Relaxed structures from a DFT study of interstitial Cr in Al7BN8 (Cm)

They can include metastable forms and reference structures, such as a clean host or a free molecule. Learned potentials proposed many of the starting structures, and made any amorphous part.

A periodic cell (Al42B6CrN48, charge -4, net moment 4 μB), relaxed in DD-RSH-CAM with forces of up to 0.16 eV/Å left:
97
Lattice="9.7657 0 0.0055 4.8829 -9.1373 0.0027 -0.0177 0 -10.5579" pbc="T T T"
N 7.968 -9.078 -10.527
N 7.933 -3.127 -10.48
Al 9.817 -3.052 -10.533
Al 12.197 -4.612 -9.756
Al 7.394 -1.468 -9.767
N 5.469 -7.624 -9.653
N 10.351 -7.604 -9.664
Al 12.239 -7.582 -9.716
Al 7.355 -4.836 -9.706
N 5.428 -4.567 -9.687
N 10.319 -4.591 -9.657
N 5.47 -1.541 -9.667
N 10.36 -1.495 -9.706
Al 2.436 -1.443 -9.684
Al 7.379 -7.525 -9.579
N 8.078 -1.246 -8.083
Al 4.934 -7.588 -7.869
Al 9.782 -7.615 -7.88
N 12.776 -7.452 -7.885
N 2.877 -4.774 -7.937
Al 4.738 -4.693 -7.94
Al 9.896 -1.484 -7.89
Al 4.739 -1.394 -7.928
N 2.899 -1.302 -7.858
Al 9.96 -4.538 -7.791
Cr 6.766 -2.923 -7.781
N 7.89 -7.85 -7.73
Al 7.426 -6.024 -7.157
B 12.199 -6.134 -7.107
N 8.257 -4.284 -7.106
N 4.842 -3.045 -7.135
N 5.691 -9.099 -7.006
B 7.307 -9.134 -7.039
Al 12.266 -9.076 -7.032
N 5.537 -6.063 -7.022
N 10.57 -6.142 -7.041
Al 2.691 -3.053 -6.988
N 10.556 -2.97 -6.974
N 5.525 0 -7.031
B 7.755 -3.36 -6.167
N 12.742 -6.12 -5.65
N 3.01 -0.074 -5.391
N 7.991 -6.165 -5.264
Al 4.844 -6.099 -5.288
Al 9.871 -6.128 -5.288
Al 4.931 -3.071 -5.294
Al 0.109 -0.022 -5.276
Al 4.905 -0.02 -5.295
N 7.997 -0.01 -5.269
Al 10.018 -3.093 -5.196
N 3.05 -3.122 -5.143
N 8.146 -3.093 -4.833
Al 7.372 -7.656 -4.425
N 10.411 -7.663 -4.39
N 5.498 -7.622 -4.402
N 5.533 -4.581 -4.404
N 5.504 -1.54 -4.379
Al 12.325 -7.529 -4.343
Al 2.579 -4.743 -4.28
N 10.456 -4.655 -4.338
Al 2.513 -1.578 -4.322
Al 7.387 -1.467 -4.28
N 10.42 -1.515 -4.314
Al 7.393 -4.744 -4.248
Al 4.861 -7.586 -2.649
Al 9.867 -7.632 -2.619
N 7.942 -7.532 -2.608
Al 4.843 -4.627 -2.638
Al 9.883 -4.609 -2.584
Al 4.939 -1.572 -2.59
Al 9.82 -1.495 -2.561
N 12.745 -7.966 -2.486
N 7.945 -4.776 -2.484
N 3.031 -1.59 -2.482
N 7.904 -1.447 -2.45
N 2.976 -4.233 -2.396
Al 12.334 -6.113 -1.928
N 5.716 -6.114 -1.785
B 7.377 -6.144 -1.795
N 5.529 -3.1 -1.751
N 5.662 -0.049 -1.75
N 5.529 -9.096 -1.743
Al 7.369 -9.08 -1.709
N 10.458 -6.128 -1.738
Al 7.366 -3.132 -1.692
B 2.457 -2.99 -1.694
N 10.531 -3.025 -1.721
B 7.362 -0.057 -1.73
N 7.871 -6.188 -0.354
N 12.744 -9.124 -0.198
Al 4.982 -6.112 -0.052
N 12.877 -6.105 -0.092
N 2.967 -2.992 -0.095
Al 4.88 -9.113 -0.026
Al 9.852 -9.132 -0.016
Al 9.746 -6.108 -0.032
Al 4.865 -3.056 -0.033

A periodic cell (Al42B6CrN48, charge +6), relaxed in DD-RSH-CAM with forces of up to 0.10 eV/Å left:
97
Lattice="9.7657 0 0.0055 4.8829 -9.1373 0.0027 -0.0177 0 -10.5579" pbc="T T T"
N 8.004 -9.116 -10.55
Al 9.862 -9.088 -10.54
Al 4.953 -6.152 -10.546
Al 9.734 -6.092 -10.542
N 12.86 -6.118 -10.535
Al 9.731 -0.001 -10.541
N 8.12 -3.066 -10.288
Al 7.211 -4.663 -9.929
Al 2.594 -4.536 -9.833
Al 2.567 -1.537 -9.836
Al 7.24 -1.485 -9.799
N 5.457 -7.657 -9.589
Al 7.333 -7.68 -9.626
N 10.341 -7.566 -9.581
Al 12.215 -7.57 -9.605
N 5.428 -4.551 -9.648
N 10.36 -4.534 -9.588
N 5.432 -1.548 -9.635
N 10.377 -1.522 -9.614
Cr 8.773 -3.214 -8.404
N 8.063 -4.553 -7.978
N 2.975 -4.515 -7.996
N 2.937 -1.574 -7.989
Al 4.876 -4.568 -7.877
Al 4.83 -1.51 -7.885
Al 1.036 -1.346 -7.853
Al 9.809 -7.693 -7.826
Al 4.928 -7.555 -7.832
Al 10.868 -4.797 -7.832
N 7.904 -7.707 -7.709
N 12.791 -7.579 -7.693
N 7.811 -1.945 -7.699
N 10.311 -3.086 -7.14
N 5.517 -6.021 -6.994
Al 2.668 -3.05 -6.985
N 5.512 -0.083 -6.99
N 5.778 -8.958 -6.891
N 10.68 -6.31 -6.878
Al 7.331 -6.119 -6.917
N 5.59 -3.024 -6.93
Al 7.334 -0.043 -6.91
B 7.27 -8.696 -6.714
B 12.156 -6.598 -6.685
B 7.007 -2.789 -6.626
N 7.857 -9.052 -5.376
N 12.743 -6.197 -5.366
N 7.748 -3.018 -5.367
N 3.061 -3.05 -5.254
Al 9.695 -3.041 -5.302
Al 4.958 -9.115 -5.191
Al 9.756 -9.135 -5.233
Al 4.874 -6.102 -5.24
Al 9.841 -6.119 -5.187
N 7.977 -6.045 -5.24
N 7.974 -0.046 -5.224
Al 4.917 -3.053 -5.133
Al 2.443 -4.566 -4.368
N 10.332 -4.534 -4.41
N 10.339 -1.557 -4.407
Al 2.447 -1.532 -4.369
Al 12.228 -7.707 -4.266
N 5.478 -7.584 -4.319
N 10.358 -7.65 -4.31
Al 7.347 -7.529 -4.285
N 5.45 -4.603 -4.325
Al 7.309 -4.606 -4.301
N 5.454 -1.497 -4.318
Al 7.317 -1.463 -4.255
Al 9.834 -4.594 -2.606
N 3.026 -4.452 -2.556
N 3.024 -1.647 -2.559
Al 9.846 -1.497 -2.603
N 12.789 -7.779 -2.469
Al 4.943 -7.64 -2.544
Al 9.825 -7.595 -2.537
N 7.907 -7.465 -2.494
N 7.919 -4.692 -2.477
Al 4.941 -4.579 -2.547
Al 4.936 -1.52 -2.543
N 7.928 -1.396 -2.449
B 2.48 -3.046 -1.843
Al 7.401 -3.046 -1.763
N 10.598 -3.047 -1.828
Al 7.367 -9.127 -1.719
N 10.593 -9.129 -1.705
B 12.199 -9.104 -1.705
B 7.319 -6.155 -1.727
N 5.704 -6.106 -1.708
N 10.415 -6.071 -1.688
Al 12.246 -6.108 -1.712
N 5.586 -3.049 -1.694
N 0.652 -0.017 -1.694
N 2.98 -3.041 -0.288
N 12.737 -9.115 -0.074
N 7.864 -6.162 -0.139
Al 10.1 -3.026 -0.092
Al 4.866 -3.041 -0.038

A periodic cell (Al42B6CrN48, charge +6), relaxed in DD-RSH-CAM with forces of up to 0.11 eV/Å left:
97
Lattice="9.7657 0 0.0055 4.8829 -9.1373 0.0027 -0.0177 0 -10.5579" pbc="T T T"
N 7.992 -9.121 -10.543
Al 9.853 -9.084 -10.534
Al 4.947 -6.157 -10.541
Al 9.726 -6.091 -10.537
N 12.853 -6.115 -10.527
Al 9.722 -0.006 -10.534
N 8.098 -3.055 -10.373
Al 7.2 -4.648 -9.954
Al 2.599 -4.532 -9.826
Al 2.558 -1.543 -9.832
Al 7.243 -1.487 -9.847
N 5.418 -4.549 -9.65
N 5.451 -7.665 -9.583
Al 7.327 -7.677 -9.621
N 10.333 -7.561 -9.578
Al 12.208 -7.57 -9.602
N 10.339 -4.522 -9.562
N 10.342 -1.556 -9.592
N 5.439 -1.544 -9.636
Cr 8.936 -3.275 -8.505
N 8.041 -4.655 -8.027
N 2.991 -4.504 -7.996
N 2.943 -1.575 -7.993
Al 4.888 -4.566 -7.873
Al 4.831 -1.503 -7.888
Al 9.795 -7.688 -7.825
Al 4.918 -7.558 -7.826
Al 10.91 -4.801 -7.804
Al 1.056 -1.343 -7.84
N 7.895 -7.715 -7.709
N 12.783 -7.581 -7.693
N 7.721 -1.895 -7.663
N 10.365 -3.072 -7.107
N 5.506 -6.026 -6.99
Al 2.662 -3.042 -6.973
N 5.485 -0.071 -6.983
N 5.775 -8.957 -6.886
N 10.682 -6.316 -6.872
Al 7.323 -6.123 -6.923
N 5.613 -3.016 -6.932
Al 7.304 -0.042 -6.909
B 7.265 -8.692 -6.706
B 12.155 -6.611 -6.675
B 7.027 -2.753 -6.601
N 7.852 -9.053 -5.371
N 12.744 -6.198 -5.363
N 7.769 -3.022 -5.357
Al 9.716 -3.04 -5.302
Al 4.953 -9.113 -5.189
Al 9.75 -9.132 -5.226
Al 4.875 -6.104 -5.236
N 7.974 -6.052 -5.242
Al 9.837 -6.12 -5.186
N 3.078 -3.047 -5.247
N 7.97 -0.043 -5.227
Al 4.928 -3.051 -5.129
Al 2.451 -4.565 -4.366
N 10.34 -4.538 -4.411
N 10.344 -1.551 -4.405
Al 2.451 -1.532 -4.364
Al 12.225 -7.704 -4.264
N 5.474 -7.586 -4.311
N 10.355 -7.647 -4.303
Al 7.343 -7.531 -4.283
N 5.454 -4.603 -4.325
Al 7.314 -4.608 -4.304
N 5.461 -1.494 -4.317
Al 7.323 -1.46 -4.25
Al 9.829 -4.598 -2.615
N 3.033 -4.453 -2.554
N 3.03 -1.643 -2.556
Al 9.84 -1.491 -2.61
N 12.786 -7.774 -2.468
Al 4.94 -7.641 -2.537
Al 9.823 -7.592 -2.531
N 7.903 -7.466 -2.491
N 7.918 -4.695 -2.484
Al 4.949 -4.578 -2.546
Al 4.943 -1.519 -2.542
N 7.926 -1.389 -2.453
B 2.486 -3.047 -1.851
N 10.607 -3.047 -1.856
Al 7.409 -3.045 -1.751
Al 7.365 -9.129 -1.715
N 10.589 -9.125 -1.699
B 12.198 -9.092 -1.707
B 7.317 -6.161 -1.727
N 5.701 -6.108 -1.704
N 10.413 -6.065 -1.681
Al 12.245 -6.103 -1.708
N 5.585 -3.047 -1.696
N 0.65 -0.022 -1.684
N 2.969 -3.041 -0.291
N 12.734 -9.103 -0.081
N 7.859 -6.161 -0.14
Al 10.093 -3.029 -0.142
Al 4.863 -3.038 -0.042

A periodic cell (Al42B6CrN48, charge +6, net moment 2 μB), relaxed in DD-RSH-CAM with forces of up to 0.17 eV/Å left:
97
Lattice="9.7657 0 0.0055 4.8829 -9.1373 0.0027 -0.0177 0 -10.5579" pbc="T T T"
N 7.982 -9.116 -10.552
Al 9.85 -9.106 -10.525
Al 4.959 -6.142 -10.518
Al 9.736 -6.099 -10.532
N 12.862 -6.122 -10.52
Al 9.696 -0.027 -10.514
N 8.098 -3.057 -10.352
Al 7.23 -4.65 -9.892
Al 2.606 -4.528 -9.815
Al 2.574 -1.544 -9.818
N 5.446 -7.671 -9.591
Al 7.328 -7.676 -9.625
N 10.334 -7.573 -9.585
Al 12.207 -7.595 -9.604
N 5.432 -4.547 -9.65
N 10.358 -4.539 -9.567
N 5.385 -1.551 -9.644
N 10.365 -1.558 -9.6
Al 7.224 -1.527 -9.634
Cr 8.957 -3.251 -8.456
N 8.048 -4.643 -8.032
N 2.997 -4.493 -7.994
N 2.923 -1.541 -7.971
Al 4.893 -4.547 -7.873
Al 4.829 -1.505 -7.884
Al 9.806 -7.7 -7.825
Al 4.92 -7.552 -7.828
Al 10.924 -4.811 -7.807
N 7.747 -1.842 -7.753
Al 1.022 -1.329 -7.838
N 7.901 -7.708 -7.715
N 12.788 -7.592 -7.696
N 10.382 -3.085 -7.116
N 5.513 -6.02 -6.998
Al 2.661 -3.027 -6.976
N 5.509 -0.074 -6.984
N 5.775 -8.943 -6.882
N 10.691 -6.324 -6.876
Al 7.336 -6.104 -6.936
N 5.59 -3.014 -6.941
Al 7.359 -0.115 -6.942
B 7.272 -8.7 -6.724
B 12.158 -6.634 -6.686
B 7.03 -2.695 -6.708
N 7.855 -9.048 -5.372
N 12.745 -6.206 -5.364
N 7.753 -3.004 -5.404
Al 4.875 -6.087 -5.253
Al 9.69 -3.028 -5.322
Al 4.945 -9.118 -5.196
Al 9.837 -6.112 -5.197
N 7.975 -6.045 -5.245
N 3.078 -3.049 -5.247
Al 4.938 -3.05 -5.157
Al 4.874 -0.003 -5.246
N 7.969 -0.045 -5.222
Al 2.444 -4.56 -4.379
N 10.331 -4.528 -4.42
N 10.338 -1.551 -4.403
Al 2.448 -1.535 -4.375
Al 12.204 -7.722 -4.323
N 5.461 -7.577 -4.314
N 10.345 -7.644 -4.301
Al 7.36 -7.526 -4.308
N 5.455 -4.6 -4.329
Al 7.316 -4.582 -4.327
N 5.452 -1.496 -4.318
Al 7.316 -1.475 -4.266
Al 9.83 -4.594 -2.624
Al 4.952 -4.548 -2.558
N 3.034 -4.447 -2.564
N 3.011 -1.641 -2.553
Al 4.933 -1.53 -2.551
Al 9.822 -1.5 -2.615
Al 5.124 -7.583 -2.531
Al 9.804 -7.607 -2.536
N 7.878 -7.465 -2.496
N 7.92 -4.693 -2.483
N 12.682 -7.855 -2.449
N 7.914 -1.405 -2.445
B 2.473 -3.03 -1.835
N 10.598 -3.046 -1.843
N 10.578 -9.134 -1.7
N 5.704 -6.062 -1.686
B 7.346 -6.12 -1.717
N 10.433 -6.086 -1.699
Al 12.261 -6.026 -1.674
N 5.582 -3.041 -1.699
Al 7.41 -3.046 -1.687
N 0.61 -0.007 -1.689
Al 2.475 -0.001 -1.711
B 7.3 -0.073 -1.637
N 2.97 -3.046 -0.293
N 7.867 -6.151 -0.149
Al 10.071 -3.033 -0.125
N 7.82 -0.031 -0.057
Al 4.866 -3.038 -0.041

A periodic cell (Al42B6CrN48, net moment 4 μB), relaxed in DD-RSH-CAM with forces of up to 0.11 eV/Å left:
97
Lattice="9.7657 0 0.0055 4.8829 -9.1373 0.0027 -0.0177 0 -10.5579" pbc="T T T"
Al 4.865 -9.119 -10.458
Al 4.971 -6.073 -10.512
Al 9.737 -6.096 -10.523
N 12.845 -6.071 -10.508
Al 4.856 -3.023 -10.532
N 7.97 -3.031 -10.517
Al 9.853 -3.044 -10.499
N 7.859 -9.123 -10.436
Al 4.827 -0.001 -10.445
N 12.825 -9.085 -10.159
N 5.475 -7.579 -9.591
Al 7.323 -7.607 -9.588
N 10.341 -7.589 -9.598
Al 2.467 -4.565 -9.622
N 10.353 -4.591 -9.618
N 5.473 -4.525 -9.624
Al 7.352 -4.543 -9.616
Al 2.437 -1.501 -9.591
N 5.442 -1.534 -9.601
N 10.352 -1.528 -9.594
Al 12.243 -7.513 -9.456
Al 7.335 -1.544 -9.547
N 7.892 -7.736 -7.756
Al 4.935 -7.574 -7.824
Al 9.804 -7.615 -7.816
N 3.016 -4.665 -7.796
Al 4.93 -4.567 -7.847
Al 9.817 -4.556 -7.844
N 7.9 -4.453 -7.797
Al 4.931 -1.508 -7.821
Al 9.801 -1.543 -7.83
N 3.015 -1.382 -7.759
N 12.783 -7.407 -7.674
N 7.883 -1.698 -7.719
N 5.676 -9.13 -7.009
B 7.321 -9.13 -6.988
N 10.418 -9.129 -6.969
Al 12.255 -9.117 -6.968
N 5.523 -6.064 -6.968
Al 7.356 -6.081 -6.96
N 10.561 -6.074 -6.99
B 7.331 -3.074 -6.989
N 10.406 -3.053 -6.976
Al 2.475 -3.039 -6.973
N 5.681 -3.048 -6.992
B 12.211 -6.063 -6.945
N 7.842 -3.114 -5.455
N 7.869 -9.124 -5.397
N 12.707 -6.031 -5.421
Al 4.995 -9.131 -5.253
Al 9.759 -9.121 -5.254
Al 4.84 -6.088 -5.261
Al 9.747 -3.053 -5.269
N 3.122 -3.047 -5.256
N 12.87 -9.132 -5.213
N 8.007 -6.089 -5.246
Al 9.878 -6.078 -5.242
Al 4.98 -3.067 -5.249
Al 7.323 -1.577 -4.562
N 5.502 -7.592 -4.393
Al 7.344 -7.578 -4.39
Al 12.245 -7.563 -4.369
Al 7.352 -4.628 -4.351
Al 2.504 -1.54 -4.419
N 10.419 -1.544 -4.414
N 10.349 -7.622 -4.331
N 5.473 -4.596 -4.33
Al 2.473 -4.513 -4.347
N 10.352 -4.534 -4.319
N 5.472 -1.512 -4.337
N 8.205 -2.027 -2.845
N 12.975 -7.196 -2.732
Al 9.658 -7.557 -2.598
Al 5.001 -7.548 -2.599
Al 4.927 -4.546 -2.562
Al 10.157 -1.591 -2.606
Al 4.824 -1.538 -2.566
N 7.788 -7.447 -2.523
N 7.905 -4.806 -2.492
Al 9.819 -4.606 -2.547
N 3.03 -4.291 -2.498
N 2.895 -1.641 -2.527
B 7.773 -0.931 -2.305
N 5.471 -9.135 -1.695
Al 7.393 -9.101 -1.651
N 10 -9.11 -1.69
B 7.301 -6.1 -1.723
N 10.437 -6.131 -1.688
N 5.708 -6.045 -1.691
Al 12.284 -5.869 -1.703
N 10.606 -3.109 -1.673
B 2.445 -3.037 -1.702
N 5.533 -3.019 -1.71
Al 7.341 -3.268 -1.646
Cr 11.919 -8.456 -1.455
N 7.865 -6.089 -0.095
N 2.985 -3.019 -0.104

A periodic cell (Al42B6CrN48, charge -1, net moment 3 μB), relaxed in DD-RSH-CAM with forces of up to 0.14 eV/Å left:
97
Lattice="9.7657 0 0.0055 4.8829 -9.1373 0.0027 -0.0177 0 -10.5579" pbc="T T T"
Al 4.882 -3.082 -10.52
N 8.007 -3.053 -10.488
Al 9.884 -3.063 -10.484
Al -0.009 -0.017 -10.513
N 3.102 -0.045 -10.491
Al 4.99 -0.03 -10.498
Al 4.863 -6.112 -10.432
Al 9.768 -6.123 -10.442
N 12.772 -6.12 -10.418
N 7.974 -6.183 -10.113
N 5.472 -7.664 -9.577
N 10.386 -7.663 -9.572
Al 12.233 -7.634 -9.567
Al 2.466 -4.607 -9.574
N 5.467 -4.573 -9.589
Al 7.364 -4.566 -9.568
N 10.38 -4.58 -9.577
N 5.494 -1.577 -9.606
Al 7.374 -1.554 -9.6
Al 2.492 -1.545 -9.601
N 10.38 -1.518 -9.593
Al 7.37 -7.746 -9.451
Al 9.831 -7.669 -7.809
Al 4.943 -7.632 -7.798
Al 4.956 -4.596 -7.81
Al 9.815 -4.564 -7.818
N 7.919 -1.643 -7.784
Al 9.834 -1.553 -7.82
Al 4.948 -1.537 -7.829
N 3.037 -1.449 -7.772
N 7.914 -7.851 -7.667
N 12.799 -7.51 -7.731
N 3.037 -4.725 -7.741
N 7.9 -4.405 -7.729
N 5.556 -6.115 -6.96
Al 7.396 -6.123 -6.979
N 10.587 -6.114 -6.997
B 12.227 -6.118 -6.968
N 5.693 -3.054 -6.987
N 10.42 -3.059 -6.952
B 7.348 -3.041 -6.976
N 0.813 -0.033 -6.97
Al 2.492 -3.072 -6.946
B 2.463 -0.04 -6.923
N 5.539 -0.038 -6.947
Al 7.375 -0.027 -6.936
N 7.841 -3.012 -5.469
N 12.776 -6.124 -5.379
N 2.955 -0.063 -5.395
N 8.033 -6.115 -5.252
Al 4.9 -6.119 -5.241
Al 9.91 -6.115 -5.241
N 3.141 -3.053 -5.232
Al 9.744 -3.074 -5.24
Al 5.006 -3.039 -5.236
Al 0.135 -0.032 -5.218
Al 4.855 -0.017 -5.236
N 8.027 -0.026 -5.221
Al 7.363 -4.566 -4.499
N 10.41 -7.652 -4.37
Al 12.255 -7.669 -4.36
Al 2.54 -4.567 -4.385
N 10.46 -4.575 -4.395
N 5.486 -7.62 -4.315
Al 7.388 -7.631 -4.329
N 5.48 -4.589 -4.338
Al 2.486 -1.588 -4.32
N 10.36 -1.584 -4.298
N 5.493 -1.509 -4.313
Al 7.377 -1.502 -4.327
N 8.272 -3.908 -2.925
N 8.115 -8.034 -2.699
Al 4.818 -7.688 -2.569
Al 9.901 -7.683 -2.576
Al 10.105 -4.505 -2.595
N 12.701 -7.778 -2.499
Al 4.888 -4.578 -2.546
N 2.954 -4.458 -2.502
N 3.047 -1.801 -2.474
Al 4.948 -1.551 -2.541
Al 9.814 -1.528 -2.525
N 7.904 -1.274 -2.456
B 7.709 -5.023 -2.376
N 5.168 -6.144 -1.666
N 10.376 -6.098 -1.678
B 2.475 -3.073 -1.691
N 5.556 -3.072 -1.691
N 10.645 -3.011 -1.654
Al 2.521 -0.209 -1.684
N 0.673 -0.006 -1.68
N 5.727 -0.045 -1.674
B 7.322 0.001 -1.71
Al 12.294 -6.125 -1.636
Al 7.383 -2.864 -1.63
Cr 7.145 -6.607 -1.489
N 3.013 -3.088 -0.074
N 7.887 -0.008 -0.068

A periodic cell (Al42B6CrN48, charge -1, net moment 3 μB), relaxed in HSE06 with forces of up to 0.18 eV/Å left:
97
Lattice="9.7657 0 0.0055 4.8829 -9.1373 0.0027 -0.0177 0 -10.5579" pbc="T T T"
Al 9.761 -6.126 -10.454
Al 4.876 -3.084 -10.519
N 8.004 -3.058 -10.495
Al 9.883 -3.066 -10.488
N 3.103 -0.057 -10.482
Al 4.99 -0.033 -10.499
Al 9.749 -0.021 -10.506
Al 4.879 -6.119 -10.427
N 12.783 -6.123 -10.423
N 7.956 -6.191 -10.151
N 5.469 -7.673 -9.57
N 10.384 -7.66 -9.576
Al 12.235 -7.636 -9.567
Al 2.468 -4.611 -9.575
N 5.469 -4.573 -9.589
Al 7.362 -4.569 -9.578
N 10.377 -4.587 -9.582
Al 2.493 -1.554 -9.594
N 5.495 -1.581 -9.607
Al 7.376 -1.556 -9.601
N 10.379 -1.521 -9.594
Al 7.363 -7.754 -9.461
Al 9.829 -7.666 -7.811
Al 4.941 -7.634 -7.793
Al 4.953 -4.596 -7.809
Al 9.814 -4.568 -7.82
N 7.919 -1.646 -7.784
Al 9.834 -1.551 -7.821
Al 4.947 -1.538 -7.83
N 3.037 -1.444 -7.766
N 7.912 -7.849 -7.668
N 12.797 -7.506 -7.73
N 3.035 -4.729 -7.739
N 7.899 -4.405 -7.733
N 5.555 -6.114 -6.956
Al 7.397 -6.121 -6.979
N 10.585 -6.115 -6.996
B 12.226 -6.117 -6.968
N 5.695 -3.056 -6.989
N 10.422 -3.06 -6.956
B 7.349 -3.044 -6.98
N 0.813 -0.033 -6.969
Al 2.495 -3.071 -6.947
B 2.463 -0.034 -6.92
N 5.538 -0.037 -6.947
Al 7.376 -0.027 -6.94
N 7.842 -3.01 -5.47
N 12.772 -6.122 -5.381
N 2.952 -0.052 -5.391
Al 4.896 -6.119 -5.237
N 8.03 -6.11 -5.246
Al 9.909 -6.112 -5.24
Al 9.744 -3.073 -5.244
N 3.142 -3.05 -5.231
Al 5.008 -3.037 -5.237
Al 0.136 -0.032 -5.219
Al 4.852 -0.013 -5.235
N 8.027 -0.023 -5.224
Al 7.362 -4.561 -4.493
Al 12.26 -7.665 -4.356
N 10.41 -7.65 -4.365
Al 2.545 -4.566 -4.382
N 10.461 -4.571 -4.397
N 5.485 -7.619 -4.315
Al 7.385 -7.617 -4.315
N 5.482 -4.588 -4.336
Al 2.488 -1.581 -4.317
N 10.362 -1.585 -4.3
N 5.494 -1.505 -4.314
Al 7.378 -1.5 -4.329
N 8.258 -3.934 -2.912
N 8.101 -8.009 -2.674
Al 4.835 -7.694 -2.566
Al 9.898 -7.676 -2.571
Al 10.099 -4.506 -2.596
N 12.711 -7.779 -2.496
Al 4.896 -4.578 -2.546
N 2.961 -4.453 -2.5
N 3.046 -1.796 -2.471
Al 4.946 -1.546 -2.541
Al 9.812 -1.533 -2.526
N 7.904 -1.273 -2.463
B 7.705 -5.056 -2.355
B 12.206 -9.135 -1.71
N 5.202 -6.145 -1.666
N 10.385 -6.096 -1.68
B 2.476 -3.071 -1.692
N 5.556 -3.07 -1.691
N 10.645 -3.012 -1.656
Al 2.514 -0.2 -1.67
N 0.666 -0.018 -1.676
N 5.728 -0.042 -1.675
Al 12.302 -6.123 -1.639
Al 7.381 -2.864 -1.638
Cr 7.158 -6.573 -1.504
N 3.008 -3.092 -0.075
N 7.881 -0.011 -0.07

A periodic cell (Al42B6CrN48, charge +2, net moment 2 μB), relaxed in HSE06 with forces of up to 0.20 eV/Å left:
97
Lattice="9.7657 0 0.0055 4.8829 -9.1373 0.0027 -0.0177 0 -10.5579" pbc="T T T"
Al 9.896 -9.136 -10.55
Al 5.009 -6.09 -10.533
Al 9.745 -6.093 -10.545
N 7.999 -3.03 -10.454
Al 9.882 -3.043 -10.51
N 3.145 -0.003 -10.534
Al 12.26 -7.532 -9.691
Al 2.47 -4.584 -9.659
Al 2.483 -1.493 -9.673
Al 7.379 -1.466 -9.662
N 10.388 -1.488 -9.65
Al 7.379 -7.66 -9.646
N 5.499 -7.638 -9.637
N 10.382 -7.596 -9.628
N 10.351 -4.597 -9.616
N 5.475 -4.54 -9.614
Al 7.351 -4.544 -9.615
N 5.493 -1.552 -9.643
Al 4.998 -7.577 -7.875
Al 9.836 -7.628 -7.865
N 12.848 -7.229 -7.86
Al 4.884 -4.636 -7.869
Al 4.883 -1.496 -7.93
Al 9.846 -1.448 -7.882
N 8.004 -1.15 -7.934
N 7.937 -7.794 -7.778
N 2.989 -4.631 -7.787
Al 9.84 -4.559 -7.84
N 3.022 -1.393 -7.795
N 7.9 -4.539 -7.735
Al 12.338 -8.724 -7.071
N 5.74 -9.105 -7.003
N 5.547 -6.091 -6.97
N 10.58 -6.092 -7.002
B 12.22 -5.995 -7.022
Al 2.445 -3.011 -6.976
N 10.36 -3.004 -7.004
B 2.46 -0.001 -6.992
N 5.608 -0.041 -6.989
Al 7.377 -6.204 -6.932
N 5.697 -3.166 -6.94
B 7.215 -3.602 -6.778
Cr 6.882 -1.65 -6.374
N 12.733 -6.099 -5.399
N 7.834 -3.173 -5.369
N 2.98 -0.033 -5.388
Al 9.745 -9.136 -5.258
Al 4.863 -6.125 -5.261
Al 9.767 -3.087 -5.274
N 7.968 -0.063 -5.313
Al 0.132 -0.023 -5.275
N 8.005 -6.133 -5.213
Al 9.885 -6.111 -5.241
N 3.075 -3.054 -5.241
Al 4.909 -3.136 -5.172
N 10.376 -7.664 -4.351
Al 12.248 -7.654 -4.352
N 5.474 -7.627 -4.353
N 5.597 -1.55 -4.438
Al 7.364 -7.622 -4.329
Al 7.347 -4.695 -4.261
Al 2.468 -4.561 -4.345
N 5.473 -4.644 -4.313
N 10.358 -4.566 -4.341
Al 2.447 -1.566 -4.348
N 10.309 -1.572 -4.34
Al 7.483 -1.487 -4.141
Al 4.965 -7.636 -2.565
Al 9.838 -7.606 -2.565
Al 9.844 -4.591 -2.55
Al 4.97 -1.544 -2.587
N 12.808 -7.757 -2.53
N 7.925 -7.485 -2.498
N 7.926 -4.715 -2.459
Al 4.944 -4.578 -2.537
N 3.033 -4.437 -2.515
N 3.053 -1.651 -2.54
Al 9.886 -1.526 -2.522
N 7.971 -1.407 -2.402
N 5.725 -0.012 -1.756
B 12.239 -9.106 -1.684
N 5.72 -6.102 -1.721
B 7.343 -6.106 -1.685
N 10.434 -6.105 -1.7
Al 12.27 -6.093 -1.709
B 2.463 -3.076 -1.708
N 10.607 -3.063 -1.712
N 5.556 -3.049 -1.718
N 0.688 0 -1.711
Al 2.523 -0.001 -1.697
Al 7.394 -3.074 -1.627
N 12.75 -9.084 -0.161
N 7.864 -6.093 -0.094
N 2.989 -3.046 -0.135
Al 4.891 -9.129 -0.003
N 12.918 -6.054 0.003
Al 4.884 -3.049 -0.003
